DFT results

When NiCl2/AlH(CH3)2 thermal ALD of NiAl (NiCl2 dosed first) on Al/Ni-terminated NiAl(110) (doses: 10 Pa for 2 s then 100 Pa for 10 s, with 5 s purges) is calculated with a mean-field microkinetic model on optB88-vdW//rev-vdW-DF2 (worse than guessing on published processes) (remark: this model missed its lab check; growth from the precursor alone may be false; saturation is unsure, as dense layers rebuild the surface; self-limited growth, off the film's composition, with solid C favoured), the net growth per cycle (GPC) of Al at 100 °C is 0.00 atoms/nm², the net growth per cycle (GPC) of Ni at 100 °C is 13 atoms/nm², the net growth per cycle (GPC) of Al at 200 °C is 0.074 atoms/nm² and the net growth per cycle (GPC) of Ni at 200 °C is 12 atoms/nm².
When the Ga-O hydrolysis step in acidic wet etching of Ga2O3 (modeled by the Ga(OH)2(H2O)-OGa(OH)2(H2O) cluster) with aqueous H3O⁺ (with 3 extra water molecules treated explicitly, 1 mol L⁻¹ etchant, via hydrolysis) is calculated with r2SCAN-D4/SMD//B3LYP-D4 (remark: this method missed its lab check; the metal has fewer neighbors than in many solids, so may react far more easily than its film; the metal may hold too few waters; ωB97M-V's barriers on metals are below measured ones; forms with a further bridge, which can be much lower, were left out), the Δ‡G at 25 °C (greatest increase from the reactants or any preceding local minimum) is 35.1 kJ/mol and the log10(k_Eyring/s⁻¹) per bond at 25 °C with 1 mol/L etchant is 6.6.
When a Ga vacancy with added 2 H near the interface of amorphous SiO2 on amorphous InGaZnO4 (model 2) (depth in a-InGaZnO4 = 2.4 Å, relative to interface 1) is calculated with HISS (remark: one site in one model; shallow levels aren't counted; the defect moves or rebonds away from this site; includes a wider rearrangement of the stack), the stable charge state q at EF = EV (amorphous InGaZnO4) is 3 e and the stable charge state at the CBM of amorphous InGaZnO4 is -1 e.
When gaseous Rh(C5Me5)⁻ (quartet, anion of: (pentamethylcyclopentadienyl)rhodium) is calculated with PBE0-D3(BJ)//ωB97X-D3(BJ) (remark: the doublet is spin-contaminated, so the true gap may differ much), the ΔEel(quartet → doublet) is 0.35 eV.
When a single gas-phase pair of neutral Pd and Sn atoms (lowest-energy electronic solution found, head-on encounter, energy as ECM) is calculated with scalar-relativistic MP2 (remark: not checked against measurements), the distance of closest approach at 1000 eV is 0.712 Å.
When gaseous Ru(CO)2(PH3) (name: dicarbonyl(phosphine)ruthenium) is calculated with binary-encounter-Bethe (BEB) theory on Hartree-Fock orbitals with an ωB97M-V threshold (remark: not checked against measurements; Hartree-Fock's electronic state may differ from DFT's), the ⟨σ_ion v⟩ for Maxwellian electrons at kT_e = 2 eV is 1.1e-15 m³/s, the ⟨σ_ion v⟩ for Maxwellian electrons at kT_e = 3 eV is 5.8e-15 m³/s, the ⟨σ_ion v⟩ for Maxwellian electrons at kT_e = 5 eV is 2.8e-14 m³/s and the ⟨σ_ion v⟩ for Maxwellian electrons at kT_e = 10 eV is 1.2e-13 m³/s.
We ran PBEsol ΔSCF on r2SCAN+rVV10 geometries on a C atom (in C4H8O; bonded to 2 H and 2 C; one of 2 alike) of reacted butanal (inserted into a surface Si-Si bond) on Si(100)-(2×1), with one OH and one H on each dimer, and every OH on the same side of the row (coverage 0.85 per nm²) (remark: not checked against measurements; other products may be lower) and found that its core-level C 1s binding-energy shift (relative to C bonded to 2 H and 2 C in gaseous butanal, 1.52 and 1.52 Å from its heavy neighbours) is -1.44 eV.
When the acid ionization of [In(C3H4N2)(H2O)5]³⁺ in water to H⁺ and the conjugate base [In(C3H4N2)(OH)(H2O)4]²⁺ (ligand, in any protonation state: pyrazole) is calculated with PBE0-D3(BJ)/SMD//B3LYP-D4 with 12 explicit outer waters (remark: the same calculation in ωB97M-V/SMD missed its lab check; the method's mean absolute error on like measurements is 2.2 log units; a structure keeps a stray imaginary mode), the acid dissociation exponent at 25 °C is 1.3.
We ran optB86b-vdW on r2SCAN geometries on W migration by the interstitial mechanism in ZrB2 (P6/mmm) (remark: not checked against measurements) and found that its true interstitial energy above the ground-state configuration on a host lattice site is 0.34 eV.
When Ti(i) in WSi2 (I4/mmm, #139) is calculated with RPBE on r2SCAN geometries (remark: not checked against measurements; may not be converged with the cell's size), the solution energy of Ti relative to bulk Ti is 6.31 eV.
When the surface reaction CH3N(CH2)CH2CH(CH3)O(ads) + O(ads) → CH3N(CH)CH2CH(CH3)O(ads) + OH(ads) on Ni(111) is calculated with r2SCAN+rVV10//rev-vdW-DF2 (remark: not checked against measurements), the ΔE_rxn (species adsorbed separately) is 0.02 eV.
When the etch step *TiF2 + *F → TiF3(g) (the Ti is an adatom, and takes F from the terrace) on Ti(0001) with 3.4 F per nm² on its terrace (1.19 nm² cell) is calculated with r2SCAN+rVV10 (remark: r2SCAN+rVV10's magnetism here may be an artefact; the saddle may be that of another motion), the ZPE(TS) − ZPE(IS) is -0.03 eV.